TiPBr (Pmmn), sheet, 2 layers
functional: optB88-vdW
density of states within about 0.2 eV of the Fermi energy: 0.185 states/eV per atom

(010)-oriented Al₃Ga₂As₃Sb₂ surface (Cm, No. 8), slab thickness = 8.4 Å
functional: PBE
average nearest-neighbor distance: 2.513 Å
separation of the film's two opposite outermost atomic planes: 7.204 Å
separation of the closest pair of atoms: 2.457 Å